tetragonal SnRh₆Hf [P4/mmm, No. 123], substitutional Bi on the Sn site (Bi_Sn), site fraction 1/4 by PET-OMat-S (machine-learned potential) → ΔE_sub 1.14 eV
RhSn4 [P4/nbm], (100) surface, 12.6 Å film by MS0 → electronic density of states near the Fermi level (within about 0.2 eV) 0.493 states/eV per atom
rhombohedral SnSc₂N(11-20) slab [R-3m, No. 166], film thickness 4.9 Å by r2SCAN meta-GGA → surface formation energy 1.55 J m⁻²
Sn5Ge4Si [Cm], neutral Sn vacancy (site 1 of 5), 30-atom cell, from the pure elements by r2SCAN meta-GGA → energy of formation 2.13 eV
tetragonal RhTa [P4/nmm, No. 129] by vdW-DF3-opt1 → electronic density of states near the Fermi level (within about 0.4 eV) 0.851 states/eV per atom
orthorhombic BiAg₂SbSe₄ [Imma, No. 74] by HSE06 hybrid DFT → cell volume per atom 24.4 Å^3/atom
tetragonal Ni₂Ru₂Mo [I4mm, No. 107], substitutional W on the Mo site (W_Mo), site fraction 1/5 by BLYP (remark: doubtful: it includes the strain energy of another functional's geometry) → ΔE_sub 0.08 eV
InAl4P4As [Imm2], (100) surface, 7.9 Å film by HSE06 hybrid DFT → calculated direct band gap 2.285 eV
Sr3Mg2In9 [C2/m] by GGA-PBEsol → electronic density of states near the Fermi level (within about 0.4 eV) 0.395 states/eV per atom
Pt4PdAu [P4/mmm], (110) surface, 7.9 Å film by GGA-PBEsol → surface formation energy 2.03 J m⁻²
tetragonal InAg₂Rh [P4/mmm, No. 123] by WC → electronic density of states near the Fermi level (within about 0.4 eV) 0.289 states/eV per atom
monoclinic CuPt₅(110) slab [C2/m, No. 12], film thickness 8.0 Å by WC → calculated E_gap 0.00 eV
WSnS2Te2 [Cm], As substituting for Te (9-fold site), 1 in 12 by rVV10 → electronic density of states near the Fermi level (within about 0.4 eV) 0.452 states/eV per atom
monoclinic ScYC₃N₆ [Cm, No. 8] by GGA-PBEsol → bulk modulus 115 GPa
cubic Sn₂Ti₆O [Fm-3m, No. 225], neutral missing O atom (V_O), supercell size: 36 atoms by r2SCAN meta-GGA → mean radial displacement of the defect's first coordination shell (positive outward) -0.029 Å, maximum atomic displacement in the host lattice 0.030 Å
tetragonal AgCsCl₂ by r²SCAN+D4 → calculated direct band gap 3.039 eV